DFT results

tetragonal rutile SnO₂, complex formed by substitutional F on the O site and substitutional In on the Sn site, charge +1, spin 1/2, about Cs symmetry, nucleus: Sn with 6 O at 2.05 to 2.08 Å, 4.87 Å from the atom with the most spin, mean of 2 alike; DD-PBE0 on HSE06 geometries (remark: the isotropic part lacks core polarization); isotropic component of the tin-119 hyperfine tensor 13.7 MHz; ¹¹⁹Sn dipolar hyperfine coupling T (A∥ = a_iso + 2T) -0.80 MHz
beta-Ga₂O₃, complex formed by substitutional Li on the Ga site and substitutional Sn on the Ga site, charge 0, spin 1/2, on the Ga site with 6 O at a mean 2.00 Å and the Ga site with 6 O at a mean 2.00 Å, about C1 symmetry, nucleus: Sn with 6 O at 1.96 to 2.14 Å, part of the defect, 4.79 Å from the atom with the most spin; PBEsol on HSE06 geometries (remark: the isotropic part lacks core polarization); isotropic component of the tin-119 hyperfine tensor 8.42 MHz; ¹¹⁹Sn dipolar hyperfine coupling T (A∥ = a_iso + 2T) -0.33 MHz